{"formula": "SrYAuSe₂S", "sg": "Pm", "xc": "DFT-HSE06", "remark": "doubtful: the cell and its end members may not have kept one structure", "energy relative to the composition-weighted average of SrYAuSe₃ and SrYAuS₃ in their P21/m forms [meV/atom]": 17.75}